First-principles data

When Fe₂Al [P-3m1, #164] is calculated with r²SCAN+rVV10, the formation energy from the elements is -0.1 eV/atom. When Fe₂Ni₂PdAs₄ [Cm, #8] is calculated with r²SCAN+rVV10, the largest atomic magnetic moment is 3.00 μB and the abs(P(EF)) is 18 %. When bismuth niobate (BiNbO₄) [P2₁/c, #14] is calculated with r²SCAN+rVV10, the calculated energy band gap is 3.1 eV. Experimentally, BiNbO4 (phase not stated) has a band gap of 2.6 eV. We ran r²SCAN+rVV10 on the (011) AgSbTe surface [P2/c, #13] and found that its surface energy per unit area is 0.4 J/m2. When the (100) Ca₂₁Bi₈Br₁₈ surface [Fm-3m, #225] is calculated with r²SCAN (remark: may be polar), the surface energy per unit area is 0.3 J/m2. We ran r²SCAN on K₃OsNb₂O₉ [Cmcm, #63] and found that its elastic shear modulus is 124 GPa and its Young's modulus of elasticity is 309 GPa. We ran r²SCAN on Ti₃Nb₂Fe₇ [P-3m1, #164] and found that its net magnetic moment μ is 1.0 μB per atom. We ran HSE06 on Sr₂N₃H [Cc, #9] and found that its formation energy from the elements is -0.6 eV/atom. When the (10-10) face of nickel oxide (NiO) [P6₃/mmc, #194] is calculated with r²SCAN+U, the surface energy per unit area is 1.5 J/m2. We ran r²SCAN on Co₉Si [R-3m, #166] and found that its formation energy from the elements is -0.1 eV/atom. When the (112) HfZn₃ surface [Cmcm, #63] is calculated with r²SCAN, the surface energy per unit area is 1.6 J/m2. We ran r²SCAN on Pd₁₃Te₂ [P-1, #2] and found that its cell volume per atom is 16 A^3/atom. We ran r²SCAN+U on trititanium pentoxide (Ti₃O₅) [P2₁/c, #14] and found that its ρ is 4.25 g/cm^3 and its ΔE vs. competing phases is 11 meV/atom. When Ti3O5 (C2/m) is measured, the density is 4.21 g/cm³ (298 K). When RhAs₄ [I222, #23] is calculated with r²SCAN+rVV10, the net magnetic moment μ is 0.0 μB per atom. We ran r²SCAN+rVV10 on Zr(HPO₄)F₂ [P2, #3] and found that its formation energy from the elements is -2.9 eV/atom. When CoSc₂VN₄ [P-1, #2] is calculated with r²SCAN (remark: the magnetic order is undecided), the largest atomic magnetic moment is 1.96 μB, the saturation magnetic polarisation Js is 0.15 T, the abs(P(EF)) is 7 % and the FM stabilisation energy against the most favourable competing order is -2 meV per magnetic atom.